Computed values

lone Pt atom adsorbed on Cu(100) with both in-plane lattice constants expanded by 1.5% by RPBE (remark: the same calculation in r2SCAN+rVV10 missed its lab check on metal adatoms) => adatom adsorption energy, E_ads = E(slab+atom) − E(slab) − E(atom) -4.429 eV